Calculated properties

rev-vdW-DF2 run on solid Cr(C6H5F)(CO)3 (C6H5F has SMILES Fc1ccccc1), molecular crystal, sp. gr. P21/c, Z(primitive) = 4 finished: average Cr-C bond distance = 2.092 Å, closest intermolecular C···H contact = 2.72 Å, closest intermolecular O···H contact = 2.46 Å, closest intermolecular O···C contact = 3.05 Å, closest intermolecular Cr···F contact = 3.98 Å
rev-vdW-DF2 run on solid Cr(C11H11)2 (C11H11 has SMILES Cc1ccc(C)[c-]2cccc12), molecular crystal, s.g. Cc, 4 formula units per primitive cell finished: average Cr-C bond distance = 2.159 Å, closest intermolecular C···H contact = 2.49 Å, intermolecular d_min(H···H) = 2.11 Å, intermolecular d_min(C···C) = 3.47 Å, closest intermolecular Cr···C contact = 4.12 Å